Relaxed structures from a DFT study of these cases:
- an O vacancy with added H near the interface of amorphous SiO2 on monolayer MoS2
- an O vacancy near the interface of amorphous SiO2 on monolayer MoS2

They can include metastable forms and reference structures, such as a clean host or a free molecule. Learned potentials proposed many of the starting structures, and made any amorphous part.

A periodic cell (H9Mo16O85S32Si41, net moment 1 μB), relaxed in r2SCAN+rVV10:
183
Lattice="12.6898 0 0 0 10.9897 0 0 0 22.2049" pbc="T T T"
S 1.546 2.428 1.7
S 4.717 2.431 1.696
S 7.893 2.434 1.694
S 11.07 2.432 1.695
S 3.135 5.173 1.704
S 6.309 5.171 1.699
S 9.484 5.169 1.704
S 12.652 5.172 1.7
S 1.559 7.916 1.729
S 4.718 7.919 1.704
S 7.894 7.923 1.702
S 11.069 7.924 1.692
S 3.132 10.67 1.698
S 6.303 10.673 1.691
S 9.482 10.672 1.687
S 12.655 10.672 1.698
Mo 6.305 1.514 3.248
Mo 9.481 1.512 3.243
Mo 7.896 9.761 3.247
Mo 3.135 1.512 3.253
Mo 12.651 1.511 3.257
Mo 1.549 4.258 3.259
Mo 4.723 4.258 3.259
Mo 7.897 4.262 3.259
Mo 11.066 4.261 3.259
Mo 3.14 6.997 3.268
Mo 6.311 7.002 3.253
Mo 9.485 7.006 3.253
Mo 12.649 7.004 3.254
Mo 1.549 9.761 3.262
Mo 4.721 9.758 3.255
Mo 11.066 9.758 3.25
S 1.548 2.423 4.812
S 4.722 2.424 4.813
S 7.893 2.424 4.808
S 11.061 2.425 4.802
S 3.136 5.165 4.822
S 6.31 5.175 4.816
S 9.48 5.181 4.818
S 12.654 5.177 4.816
S 1.545 7.922 4.819
S 4.729 7.918 4.805
S 7.897 7.928 4.808
S 11.068 7.929 4.798
S 3.134 10.676 4.813
S 6.312 10.678 4.798
S 9.477 10.676 4.804
S 12.646 10.671 4.819
H 4.766 8.851 7.062
H 9.003 1.882 7.159
O 4.771 9.745 7.419
O 11.113 4.097 7.617
H 12.288 6.922 7.565
H 10.472 8.277 7.623
O 9.917 9.075 7.562
H 1.485 3.057 7.801
O 11.378 6.745 7.823
O 7.442 9.844 7.844
Si 11.048 2.492 7.929
O 9.535 1.889 7.962
Si 5.965 10.174 8.421
Si 11.117 5.351 8.643
Si 8.701 9.155 8.613
O 5.758 0.76 8.696
O 3.534 2.168 8.92
Si 1.964 2.485 9.067
O 8.322 7.687 9.173
O 9.641 5.436 9.28
O 1.178 1.08 9.406
O 5.91 3.241 9.433
Si 5.009 1.913 9.527
O 11.617 2.363 9.465
O 6.928 5.558 9.503
O 12.312 5.177 9.709
Si 8.348 6.242 9.844
O 5.891 9.353 9.81
O 9.028 10.032 9.923
Si 12.45 1.183 10.203
O 4.364 5.201 10.202
O 11.51 10.855 10.227
O 1.635 3.533 10.285
Si 5.866 4.617 10.267
O 1.961 6.133 10.372
Si 0.904 4.932 10.649
O 4.004 7.735 10.618
Si 10.014 10.837 10.877
O 9.451 1.368 11.039
Si 3.45 6.279 10.976
Si 4.866 9.019 10.996
O 4.885 1.619 11.113
O 3.831 10.244 11.206
O 8.438 6.171 11.462
O 0.131 1.55 11.744
O 6.174 4.484 11.857
O 10.91 6.092 11.977
Si 4.115 0.59 12.085
O 9.528 3.761 12.14
O 0.519 5.051 12.237
Si 8.968 2.249 12.307
O 5.762 8.81 12.334
O 7.347 2.275 12.384
Si 9.511 5.376 12.366
O 1.098 10.153 12.363
O 10.043 10.177 12.37
O 2.708 1.241 12.526
O 3.447 6.062 12.59
Si 1.171 0.758 12.695
O 0.226 7.679 12.678
Si 12.253 6.218 12.867
Si 6.415 3.419 13.039
O 5.079 0.144 13.312
Si 1.056 8.879 13.357
O 7.638 10.423 13.404
Si 6.122 9.899 13.49
O 9.437 1.4 13.628
O 2.58 8.35 13.617
Si 9.204 10.769 13.641
O 5.029 2.885 13.695
O 9.279 5.625 13.934
Si 3.129 6.858 13.963
O 0.73 0.997 14.225
O 7.227 4.061 14.296
O 11.803 6.092 14.425
O 1.948 6.142 14.839
O 4.497 6.935 14.842
O 0.397 9.413 14.753
O 5.928 9.185 14.913
O 9.723 10.13 15.013
Si 10.308 6.116 15.072
Si 4.44 3 15.205
O 3.185 3.983 15.193
Si 0.614 10.886 15.41
O 9.696 7.543 15.513
O 3.97 1.552 15.725
Si 5.176 8.057 15.787
Si 7.139 3.83 15.898
Si 2.15 4.962 15.937
O 5.562 3.613 16.215
Si 9.606 9.012 16.168
O 1.995 10.863 16.244
O 7.946 2.482 16.331
O 10.348 5.109 16.335
O 12.125 0.388 16.358
O 0.856 4.077 16.393
O 4.012 8.788 16.645
O 7.779 5.046 16.767
O 6.281 7.493 16.85
Si 3.008 0.957 16.875
O 8.21 9.266 16.981
O 10.891 9.087 17.129
O 2.764 5.599 17.304
O 9.946 1.2 17.462
Si 9.241 5.001 17.518
O 2.192 2.143 17.605
Si 11.512 0.965 17.728
Si 8.707 2.182 17.743
Si 0.94 3.171 17.763
O 3.922 0.167 17.944
Si 7.038 8.539 17.862
O 12.281 2.35 18.089
Si 4.197 9.565 18.059
O 9.309 3.589 18.3
O 5.801 9.463 18.437
O 9.546 6.201 18.53
H 7.104 0.869 18.637
O 0.358 8.653 18.591
Si 11.53 9.232 18.605
O 7.693 1.596 18.856
Si 2.428 5.379 18.893
O 11.649 10.835 18.903
O 1.311 4.186 18.971
O 3.088 8.943 19.056
O 7.801 7.98 19.169
H 4.351 4.336 19.386
Si 1.653 8.314 19.525
O 1.826 6.708 19.561
Si 9.256 7.374 19.6
O 10.481 8.459 19.583
O 3.774 5.028 19.717
O 1.249 8.919 20.965
O 9.146 6.72 21.066
H 8.701 7.212 21.764
H 1.687 8.596 21.76

A periodic cell (H9Mo16O85S32Si41, charge +1), relaxed in r2SCAN+rVV10:
183
Lattice="12.6898 0 0 0 10.9897 0 0 0 22.2049" pbc="T T T"
S 1.656 2.601 1.617
S 4.83 2.599 1.62
S 7.997 2.6 1.62
S 11.173 2.599 1.609
S 0.072 5.345 1.62
S 3.243 5.34 1.623
S 6.419 5.343 1.626
S 9.581 5.338 1.636
S 1.665 8.083 1.648
S 4.832 8.087 1.628
S 7.999 8.097 1.631
S 11.17 8.091 1.617
S 0.068 10.839 1.614
S 3.242 10.84 1.615
S 6.415 10.838 1.622
S 9.584 10.835 1.619
Mo 0.069 1.681 3.169
Mo 3.241 1.682 3.172
Mo 6.415 1.682 3.177
Mo 9.587 1.683 3.167
Mo 1.658 4.428 3.181
Mo 4.829 4.427 3.181
Mo 8 4.424 3.189
Mo 11.173 4.429 3.173
Mo 0.065 7.175 3.177
Mo 3.246 7.165 3.186
Mo 6.424 7.172 3.184
Mo 9.587 7.178 3.18
Mo 1.657 9.93 3.177
Mo 4.826 9.928 3.178
Mo 7.999 9.924 3.185
Mo 11.176 9.925 3.174
S 1.652 2.592 4.732
S 4.826 2.594 4.735
S 8.004 2.59 4.738
S 11.172 2.603 4.709
S 0.066 5.344 4.736
S 3.243 5.336 4.741
S 6.415 5.34 4.742
S 9.589 5.343 4.739
S 1.654 8.094 4.735
S 4.832 8.085 4.723
S 8.005 8.091 4.743
S 11.175 8.096 4.728
S 0.071 10.843 4.73
S 3.237 10.847 4.729
S 6.411 10.845 4.733
S 9.589 10.847 4.73
H 4.687 8.97 6.804
H 11.908 6.471 7.024
H 10.793 0.419 7.156
O 4.642 9.726 7.404
O 11.321 1.169 7.459
H 10.44 8.295 7.618
O 9.887 9.094 7.64
O 11.08 3.867 7.744
O 11.29 6.541 7.763
O 7.329 9.693 7.793
Si 10.65 2.39 8.285
H 9.188 2.266 8.376
Si 5.866 10.063 8.382
Si 8.594 9.063 8.602
O 5.697 0.655 8.747
Si 11.065 5.205 8.666
O 8.306 7.58 9.168
O 9.595 5.312 9.338
O 3.414 1.945 9.398
O 5.804 3.167 9.493
O 6.861 5.467 9.528
Si 5.034 1.782 9.653
O 0.958 0.995 9.76
O 11.362 2.348 9.773
O 12.237 5.075 9.783
O 5.793 9.212 9.763
Si 8.296 6.138 9.855
O 8.791 10.016 9.892
O 4.266 5.141 10.215
Si 2.092 2.014 10.275
Si 5.772 4.57 10.302
Si 12.146 1.12 10.424
O 11.248 10.776 10.435
O 1.873 6.047 10.466
O 1.527 3.458 10.61
O 3.919 7.655 10.735
Si 0.778 4.905 10.789
Si 3.369 6.189 11.049
Si 4.799 8.949 10.982
Si 9.697 10.758 10.962
O 9.177 1.307 11.099
O 3.75 10.199 11.094
O 5.07 1.449 11.254
O 8.351 6.088 11.478
O 2.511 1.317 11.92
O 6.015 4.465 11.905
Si 4.048 0.488 12.015
O 12.549 1.458 11.993
O 10.813 6.128 12.027
O 9.517 3.72 12.167
Si 8.867 2.251 12.386
O 0.389 5.076 12.365
Si 9.446 5.34 12.395
O 5.671 8.897 12.35
O 1.148 10.119 12.382
O 9.6 10.066 12.426
O 7.27 2.364 12.547
Si 1.072 0.699 12.712
O 3.384 5.946 12.662
O 0.134 7.713 12.732
Si 12.129 6.268 12.953
Si 6.285 3.48 13.151
O 4.624 0.03 13.437
Si 1.05 8.844 13.401
O 2.55 8.267 13.622
Si 5.865 9.924 13.598
O 7.295 10.653 13.571
O 9.355 1.366 13.672
Si 8.912 10.78 13.727
O 4.931 2.844 13.799
O 9.194 5.565 13.962
Si 3.058 6.767 14.023
O 1.13 0.969 14.275
O 7.023 4.216 14.393
O 11.668 6.187 14.503
O 0.436 9.458 14.776
O 1.845 6.107 14.894
O 4.396 6.867 14.938
O 5.745 9.138 14.975
Si 10.163 6.108 15.128
O 9.44 10.085 15.057
Si 4.356 2.98 15.325
O 3.116 3.981 15.271
Si 0.689 10.902 15.473
O 9.468 7.495 15.574
O 3.877 1.535 15.846
Si 5.048 8.001 15.892
Si 7.028 3.875 15.982
Si 2.063 4.945 16.017
O 12.089 0.49 16.204
Si 9.432 8.973 16.219
O 7.881 2.522 16.296
O 5.47 3.587 16.338
O 0.789 4.027 16.444
O 10.242 5.081 16.367
O 1.93 10.838 16.48
O 3.906 8.744 16.762
O 7.684 5.054 16.882
O 6.184 7.447 16.914
O 10.809 9.078 17.041
Si 2.97 0.952 17.05
O 8.096 9.226 17.122
O 9.888 1.185 17.341
O 2.648 5.597 17.382
Si 11.452 0.962 17.626
Si 9.17 4.964 17.582
Si 8.647 2.146 17.693
O 2.153 2.154 17.75
Si 0.863 3.156 17.838
Si 6.932 8.45 17.977
O 3.915 0.144 18.07
O 12.202 2.323 18.083
Si 4.108 9.523 18.182
O 9.243 3.528 18.317
O 0.269 8.592 18.508
Si 11.458 9.209 18.521
H 7.101 0.749 18.58
O 9.514 6.14 18.605
O 5.699 9.355 18.573
O 7.644 1.514 18.784
O 11.615 10.813 18.769
O 1.175 4.193 19.036
Si 2.304 5.376 18.977
O 7.713 7.833 19.242
O 2.959 8.949 19.152
Si 1.504 8.31 19.545
O 10.393 8.483 19.509
H 4.131 4.217 19.581
O 1.712 6.712 19.631
Si 9.228 7.355 19.637
O 3.641 5.011 19.805
O 0.975 8.954 20.921
O 9.284 6.888 21.172
H 8.673 6.213 21.476
H 1.41 8.734 21.755

A periodic cell (H9Mo16O85S32Si41, charge +1), relaxed in r2SCAN+rVV10:
183
Lattice="12.6898 0 0 0 10.9897 0 0 0 22.2049" pbc="T T T"
S 1.571 2.534 1.634
S 4.742 2.532 1.638
S 7.913 2.529 1.638
S 11.085 2.527 1.627
S 3.157 5.274 1.639
S 6.331 5.272 1.641
S 9.491 5.269 1.645
S 12.675 5.276 1.632
S 4.743 8.021 1.641
S 7.91 8.026 1.637
S 11.085 8.028 1.629
S 3.153 10.775 1.632
S 6.326 10.775 1.634
S 9.499 10.77 1.629
S 12.669 10.772 1.631
S 1.577 8.021 1.658
Mo 3.155 1.616 3.191
Mo 6.329 1.615 3.193
Mo 9.501 1.609 3.19
Mo 12.673 1.614 3.185
Mo 1.571 4.362 3.196
Mo 4.742 4.361 3.198
Mo 7.912 4.355 3.202
Mo 11.087 4.36 3.184
Mo 3.158 7.1 3.199
Mo 6.336 7.105 3.194
Mo 9.5 7.11 3.188
Mo 12.668 7.109 3.187
Mo 1.566 9.865 3.193
Mo 4.739 9.862 3.191
Mo 7.915 9.856 3.189
Mo 11.084 9.859 3.191
S 1.565 2.527 4.748
S 11.089 2.533 4.727
S 9.503 5.277 4.749
S 12.667 5.279 4.747
S 1.564 8.027 4.749
S 4.746 8.02 4.737
S 7.919 8.024 4.748
S 11.088 8.027 4.735
S 3.149 10.779 4.745
S 6.329 10.776 4.742
S 9.495 10.771 4.747
S 4.741 2.527 4.753
S 7.919 2.52 4.757
S 3.155 5.272 4.756
S 6.329 5.275 4.756
S 12.666 10.777 4.751
H 4.652 8.968 6.798
H 11.959 6.458 6.99
O 10.399 1.171 7.381
O 4.625 9.694 7.436
O 9.838 8.87 7.521
H 10.428 8.104 7.604
O 11.014 3.932 7.735
O 7.328 9.616 7.725
O 11.416 6.563 7.784
Si 10.828 2.397 8.156
Si 5.899 10.044 8.342
Si 8.619 9.043 8.536
H 8.736 2.479 8.606
O 5.777 0.652 8.673
Si 11.117 5.257 8.691
H 8.822 3.173 8.897
O 8.304 7.654 9.322
O 3.506 1.951 9.353
O 9.664 5.411 9.375
O 5.899 3.153 9.464
O 6.95 5.459 9.549
Si 5.124 1.766 9.601
O 11.539 2.303 9.611
O 1.077 0.954 9.698
O 8.87 10.116 9.723
O 12.292 5.025 9.779
O 5.859 9.255 9.762
Si 8.344 6.188 9.928
Si 2.187 1.995 10.231
O 4.337 5.119 10.171
Si 12.26 1.064 10.345
Si 5.842 4.552 10.281
O 1.939 6.019 10.424
O 11.35 10.741 10.359
O 1.593 3.429 10.565
O 3.986 7.638 10.655
Si 0.854 4.877 10.768
Si 9.78 10.768 10.838
Si 4.851 8.934 10.95
O 9.335 1.34 11.017
Si 3.44 6.176 10.994
O 3.79 10.173 11.076
O 5.156 1.408 11.198
O 8.412 6.057 11.547
O 2.592 1.31 11.873
O 12.632 1.441 11.91
O 6.062 4.437 11.882
Si 4.125 0.468 11.974
O 10.895 6.119 12.038
O 9.638 3.701 12.143
Si 8.979 2.231 12.33
O 0.473 5.05 12.343
O 5.702 8.853 12.33
O 9.636 10.046 12.286
O 1.218 10.106 12.334
Si 9.543 5.312 12.423
O 7.379 2.354 12.461
O 3.465 5.949 12.609
Si 1.148 0.686 12.656
O 0.228 7.69 12.704
Si 12.227 6.248 12.946
Si 6.386 3.444 13.107
O 4.7 0.018 13.397
Si 1.137 8.834 13.362
O 7.364 10.62 13.495
O 9.439 1.311 13.599
O 2.639 8.264 13.585
Si 5.93 9.9 13.556
Si 8.984 10.727 13.624
O 5.047 2.796 13.768
O 9.333 5.482 14
Si 3.153 6.762 13.978
O 1.201 0.967 14.216
O 7.138 4.18 14.338
O 11.793 6.162 14.503
O 0.518 9.454 14.729
O 1.95 6.09 14.851
O 4.497 6.858 14.883
O 5.824 9.14 14.947
O 9.532 10.001 14.931
O 3.226 3.964 15.215
Si 10.299 6.064 15.151
Si 4.467 2.964 15.289
Si 0.781 10.898 15.422
O 9.586 7.447 15.579
O 3.989 1.526 15.825
Si 7.144 3.856 15.932
Si 5.141 7.984 15.852
Si 2.172 4.923 15.969
O 12.194 0.496 16.161
O 7.976 2.49 16.244
Si 9.537 8.953 16.155
O 5.582 3.591 16.29
O 0.896 4.004 16.39
O 10.392 5.056 16.405
O 2.039 10.823 16.404
O 3.995 8.706 16.733
O 7.817 5.028 16.828
O 6.291 7.431 16.859
Si 3.065 0.931 17.01
O 10.915 9.107 16.969
O 8.196 9.224 17.048
O 9.978 1.151 17.284
O 2.759 5.568 17.336
Si 11.543 0.953 17.582
Si 8.728 2.098 17.645
Si 9.276 4.919 17.582
O 2.23 2.12 17.707
Si 0.952 3.139 17.789
Si 7.041 8.442 17.914
O 4.002 0.117 18.029
O 12.279 2.324 18.034
Si 4.205 9.498 18.145
O 9.316 3.471 18.292
O 0.38 8.596 18.443
H 7.172 0.687 18.502
Si 11.564 9.204 18.455
O 5.805 9.344 18.513
O 9.592 6.068 18.642
O 7.718 1.447 18.716
O 11.717 10.806 18.724
Si 2.399 5.357 18.931
O 1.27 4.174 18.985
O 3.062 8.928 19.124
O 7.827 7.829 19.175
O 10.502 8.453 19.423
Si 1.598 8.295 19.498
H 4.201 4.185 19.597
O 1.795 6.695 19.566
Si 9.329 7.342 19.607
O 3.728 5.001 19.773
O 1.058 8.925 20.874
O 9.383 6.957 21.162
H 8.829 6.252 21.506
H 1.435 8.659 21.723

A periodic cell (H9Mo16O85S32Si41, charge +1), relaxed in r2SCAN+rVV10:
183
Lattice="12.6898 0 0 0 10.9897 0 0 0 22.2049" pbc="T T T"
S 0.829 0.196 1.55
S 4.005 0.202 1.54
S 7.184 0.199 1.547
S 5.598 2.947 1.539
S 8.773 2.945 1.549
S 11.938 2.948 1.545
S 2.418 2.952 1.54
S 0.833 5.7 1.548
S 4.005 5.69 1.539
S 7.185 5.688 1.547
S 5.597 8.444 1.539
S 10.355 0.195 1.555
S 10.362 5.693 1.557
S 2.421 8.444 1.564
S 11.927 8.441 1.562
S 8.775 8.455 1.552
Mo 0.838 2.031 3.099
Mo 4.009 2.036 3.092
Mo 7.18 2.031 3.101
Mo 10.357 2.028 3.107
Mo 2.422 4.781 3.102
Mo 5.593 4.777 3.097
Mo 8.774 4.776 3.107
Mo 11.941 4.78 3.107
Mo 0.829 7.526 3.112
Mo 4.012 7.519 3.095
Mo 7.189 7.526 3.092
Mo 10.349 7.526 3.114
Mo 2.423 10.283 3.106
Mo 5.592 10.279 3.099
Mo 8.765 10.274 3.113
Mo 11.938 10.272 3.117
S 11.948 2.95 4.649
S 5.602 8.434 4.636
S 0.839 0.205 4.666
S 4.008 0.216 4.651
S 7.173 0.204 4.664
S 10.349 0.197 4.668
S 2.425 2.947 4.654
S 5.592 2.948 4.655
S 8.766 2.943 4.66
S 0.835 5.694 4.667
S 4.011 5.693 4.656
S 7.181 5.695 4.653
S 10.352 5.691 4.666
S 2.426 8.443 4.657
S 8.756 8.437 4.661
S 11.935 8.438 4.675
H 4.555 8.843 6.729
H 11.593 1.51 7.135
H 8.693 1.7 7.157
H 11.856 6.542 7.351
O 4.424 9.562 7.357
O 10.844 3.859 7.711
O 9.659 8.934 7.736
H 10.206 8.131 7.761
O 7.092 9.56 7.812
O 11.099 6.512 7.946
O 9.171 1.727 7.991
Si 10.697 2.266 8.017
Si 5.617 9.916 8.373
O 5.428 0.505 8.736
Si 10.81 5.111 8.733
Si 8.344 8.941 8.655
O 8.009 7.464 9.224
O 3.174 1.809 9.416
O 9.327 5.208 9.36
O 5.569 3.009 9.524
O 11.204 2.097 9.57
O 6.596 5.329 9.56
Si 4.792 1.627 9.668
O 5.502 9.062 9.748
O 0.761 0.784 9.76
O 11.957 4.866 9.856
Si 8.023 6.016 9.89
O 8.501 9.886 9.959
O 4.008 4.965 10.246
Si 1.854 1.84 10.295
Si 5.522 4.413 10.331
Si 11.923 0.919 10.367
O 11.016 10.584 10.399
O 1.608 5.861 10.487
O 1.262 3.271 10.639
O 3.653 7.486 10.734
Si 0.52 4.72 10.836
Si 4.531 8.784 10.979
Si 9.477 10.623 10.968
O 9.038 1.193 11.121
Si 3.107 6.022 11.064
O 3.476 10.026 11.116
O 4.819 1.266 11.262
O 8.09 5.948 11.513
O 2.258 1.151 11.942
O 12.287 1.298 11.939
O 5.77 4.311 11.932
Si 3.795 0.314 12.031
O 10.562 5.981 12.056
O 9.276 3.586 12.212
O 5.422 8.73 12.336
Si 8.644 2.107 12.4
O 0.137 4.904 12.411
Si 9.188 5.205 12.427
O 9.408 9.947 12.447
O 0.878 9.961 12.392
O 7.036 2.196 12.503
Si 0.791 0.543 12.704
O 3.119 5.797 12.678
O 12.581 7.545 12.748
Si 11.878 6.107 12.983
Si 6.057 3.296 13.15
Si 0.789 8.688 13.417
O 4.39 10.847 13.445
O 2.292 8.12 13.649
Si 5.635 9.751 13.586
O 7.068 10.474 13.555
O 9.089 1.227 13.707
Si 8.681 10.631 13.741
O 4.695 2.67 13.794
O 8.93 5.442 13.99
Si 2.801 6.618 14.041
O 0.805 0.825 14.267
O 6.814 3.993 14.402
O 11.416 6.034 14.532
O 0.158 9.303 14.783
O 1.594 5.954 14.916
O 4.146 6.708 14.945
O 5.521 8.961 14.963
O 9.198 9.935 15.078
O 2.853 3.81 15.243
Si 9.911 5.962 15.157
Si 4.102 2.819 15.31
Si 0.406 10.751 15.475
O 9.226 7.35 15.613
O 3.621 1.375 15.834
Si 4.806 7.845 15.889
Si 6.777 3.69 15.998
Si 1.816 4.772 16.016
O 11.82 0.322 16.241
Si 9.185 8.829 16.248
O 5.207 3.437 16.327
O 7.603 2.333 16.358
O 0.533 3.867 16.449
O 9.985 4.922 16.387
O 1.671 10.688 16.453
O 3.663 8.603 16.747
O 7.427 4.881 16.888
O 5.932 7.295 16.924
Si 2.709 0.796 17.035
O 10.551 8.929 17.093
O 7.842 9.083 17.141
O 9.627 1.022 17.395
O 2.427 5.399 17.383
Si 8.908 4.808 17.598
Si 11.192 0.797 17.667
O 1.894 1.993 17.741
Si 8.389 1.986 17.75
Si 0.606 2.995 17.843
Si 6.674 8.305 17.984
O 11.948 2.162 18.105
O 3.649 10.982 18.061
Si 3.855 9.374 18.17
O 8.988 3.379 18.345
O 9.241 6 18.606
O 12.685 8.422 18.598
Si 11.188 9.048 18.579
O 5.443 9.216 18.572
H 6.855 0.6 18.669
O 11.357 10.654 18.818
O 7.402 1.365 18.863
O 0.928 4.027 19.042
Si 2.073 5.194 18.978
O 2.713 8.79 19.141
O 7.435 7.687 19.26
H 3.887 4.024 19.594
O 1.49 6.539 19.616
Si 1.276 8.137 19.572
O 10.12 8.313 19.561
Si 8.942 7.191 19.66
O 3.4 4.82 19.817
O 0.829 8.749 20.992
O 8.948 6.685 21.184
H 8.186 6.199 21.517
H 1.469 8.749 21.715

A periodic cell (H9Mo16O85S32Si41, charge +3), relaxed in r2SCAN+rVV10:
183
Lattice="12.6898 0 0 0 10.9897 0 0 0 22.2049" pbc="T T T"
S 4.576 7.871 1.939
S 7.759 7.88 1.939
S 6.166 10.631 1.94
S 1.387 2.37 2.004
S 4.57 2.379 1.958
S 7.774 2.377 1.985
S 2.981 5.114 1.96
S 6.177 5.115 1.953
S 9.362 5.12 1.986
S 12.496 5.117 1.989
S 1.408 7.882 1.955
S 10.931 7.896 1.952
S 2.982 10.633 1.956
S 9.344 10.653 1.976
S 12.513 10.653 1.992
S 10.935 2.384 2.081
Mo 2.998 1.465 3.534
Mo 6.158 1.468 3.511
Mo 1.408 4.212 3.544
Mo 4.581 4.211 3.514
Mo 7.755 4.217 3.533
Mo 2.993 6.954 3.505
Mo 6.172 6.957 3.494
Mo 9.34 6.974 3.509
Mo 12.519 6.971 3.512
Mo 1.411 9.706 3.527
Mo 4.578 9.709 3.497
Mo 7.75 9.708 3.506
Mo 10.925 9.72 3.533
Mo 12.541 1.449 3.603
Mo 9.315 1.452 3.583
Mo 10.928 4.248 3.593
S 4.585 7.868 5.04
S 6.158 10.625 5.04
S 1.447 2.39 5.127
S 4.586 2.385 5.078
S 7.705 2.388 5.097
S 3.009 5.136 5.077
S 6.159 5.141 5.07
S 9.307 5.177 5.096
S 12.543 5.174 5.097
S 1.421 7.872 5.073
S 7.744 7.876 5.054
S 10.931 7.879 5.054
S 3.004 10.615 5.069
S 9.313 10.592 5.091
S 12.524 10.58 5.116
S 10.924 2.38 5.177
H 4.475 8.865 7.213
Si 10.68 2.585 7.373
H 8.541 1.853 7.468
O 10.965 4.112 7.637
O 4.593 9.748 7.584
O 9.907 9 7.651
O 7.335 9.588 7.726
H 12.39 6.841 7.776
H 10.481 8.226 7.771
O 9.405 1.813 7.904
H 0.126 2.003 7.928
O 11.487 6.712 8.085
O 11.948 1.834 8.35
Si 5.943 10.091 8.389
O 5.91 0.724 8.601
Si 8.622 9.114 8.61
Si 11.085 5.299 8.773
O 3.621 2.035 9.185
O 1.275 0.967 9.375
O 5.984 3.255 9.351
O 9.608 5.414 9.363
O 8.418 7.747 9.438
Si 5.229 1.857 9.502
O 6.925 5.636 9.51
O 8.787 10.301 9.699
O 12.258 4.792 9.761
O 5.954 9.339 9.822
Si 12.415 0.942 9.874
O 11.335 10.784 9.934
O 4.32 5.178 10.016
Si 8.345 6.248 9.973
Si 2.317 2.031 10.081
Si 5.839 4.652 10.179
O 1.903 6.03 10.257
O 1.654 3.432 10.408
O 3.955 7.715 10.442
Si 0.886 4.854 10.698
Si 9.851 10.912 10.703
Si 3.416 6.25 10.822
O 9.606 1.519 10.882
Si 4.838 8.96 10.904
O 3.811 10.233 10.984
O 5.176 1.492 11.091
O 12.638 1.476 11.411
O 8.43 6.063 11.577
O 2.597 1.349 11.694
O 6.031 4.522 11.771
Si 4.17 0.528 11.872
O 10.952 6.185 11.962
O 9.781 3.779 12.111
O 1.163 10.169 12.089
O 9.817 10.194 12.15
Si 9.079 2.334 12.208
O 7.471 2.476 12.193
O 0.526 5.068 12.262
O 5.609 8.815 12.318
Si 1.065 0.753 12.37
Si 9.622 5.37 12.423
O 3.457 6.075 12.432
O 0.299 7.727 12.52
Si 6.476 3.514 12.947
Si 12.301 6.303 12.856
Si 1.144 8.921 13.176
O 4.772 0.094 13.281
O 7.434 10.57 13.262
O 2.658 8.394 13.421
O 9.418 1.381 13.481
Si 5.965 9.931 13.461
Si 9.039 10.78 13.488
O 5.165 2.856 13.643
Si 3.187 6.89 13.816
O 0.942 1.111 13.9
O 9.473 5.52 14.001
O 7.285 4.235 14.145
O 11.909 6.27 14.42
O 0.485 9.573 14.502
O 2.005 6.19 14.684
O 4.547 6.98 14.691
O 9.578 10.08 14.807
O 5.862 9.266 14.897
O 3.282 4.041 15.022
Si 10.435 6.172 15.12
Si 0.761 0.04 15.176
Si 4.575 3.108 15.152
O 9.693 7.557 15.468
Si 5.162 8.058 15.736
O 4.172 1.676 15.752
Si 7.254 3.998 15.764
Si 2.233 5.005 15.788
O 2.167 10.986 15.929
O 12.268 0.561 16.082
O 8.008 2.602 16.121
O 5.671 3.84 16.096
Si 9.586 9.052 16.06
O 0.945 4.103 16.205
O 10.557 5.226 16.415
O 7.962 5.162 16.641
O 3.976 8.719 16.612
O 6.309 7.497 16.739
Si 3.109 1.018 16.769
O 10.938 9.223 16.915
O 8.22 9.296 16.916
O 10.014 1.259 17.127
O 2.839 5.638 17.151
Si 11.571 1.063 17.47
O 2.2 2.144 17.465
Si 8.768 2.205 17.515
Si 9.36 5.039 17.507
Si 0.985 3.223 17.597
O 3.922 0.147 17.841
Si 7.05 8.533 17.78
O 12.292 2.453 17.88
Si 4.196 9.551 18
O 9.356 3.573 18.177
O 5.804 9.445 18.346
H 7.21 0.793 18.354
Si 11.552 9.334 18.417
O 0.361 8.719 18.498
O 7.769 1.539 18.588
O 9.584 6.163 18.62
O 11.711 10.943 18.648
Si 2.465 5.435 18.742
O 1.368 4.226 18.8
O 3.095 8.99 19.036
O 7.812 7.943 19.067
H 4.409 4.456 19.278
O 1.796 6.745 19.372
Si 1.645 8.345 19.437
O 10.476 8.581 19.374
Si 9.302 7.466 19.541
O 3.802 5.13 19.593
O 1.274 8.866 20.927
O 9.286 7.108 21.118
H 8.638 6.456 21.397
H 2.004 9.182 21.464
